{"formula": "BiHfTe", "sg": "R-3m", "xc": "DFT-HSE06", "calculated band gap in the presence of spin-orbit coupling [eV]": 0.00}
{"formula": "MgHfPt4Zn2", "sg": "P4/mmm", "xc": "DFT-r2SCAN", "calculated band gap in the presence of spin-orbit coupling [eV]": 0.00}
{"formula": "ScTaB3", "sg": "Cmcm", "xc": "DFT-r2SCAN", "calculated band gap in the presence of spin-orbit coupling [eV]": 0.00}
{"formula": "HfPdAs2", "sg": "P4/nmm", "xc": "DFT-r2SCAN", "calculated band gap in the presence of spin-orbit coupling [eV]": 0.00}
{"formula": "CoRh9Pt2", "sg": "P4/mmm", "xc": "DFT-r2SCAN", "calculated band gap in the presence of spin-orbit coupling [eV]": 0.00}
{"formula": "Cs3Au2", "sg": "Pnma", "xc": "DFT-r2SCAN", "calculated band gap in the presence of spin-orbit coupling [eV]": 0.00}
{"formula": "Sr2ScTeO6", "sg": "R-3", "xc": "DFT-r2SCAN", "calculated band gap in the presence of spin-orbit coupling [eV]": 0.00}
{"formula": "Y2Pt3GaSn4", "sg": "P-4m2", "xc": "DFT-r2SCAN", "calculated band gap in the presence of spin-orbit coupling [eV]": 0.00}